DFT results

[scalar-relativistic r2SCAN] two-atom system of uncharged H and Ir in free space, energetically most favorable electronic state identified: energy of the next electron configuration found above the lowest at 0.07 Å separation = 0.33 eV, energy of the next electron configuration found above the lowest at 0.1 Å separation = 0.38 eV, energy of the next electron configuration found above the lowest at 0.125 Å separation = 0.15 eV, energy of the next electron configuration found above the lowest at 0.15 Å separation = 0.49 eV, energy of the next electron configuration found above the lowest at 0.2 Å separation = 0.59 eV, energy of the next electron configuration found above the lowest at 0.25 Å separation = 0.18 eV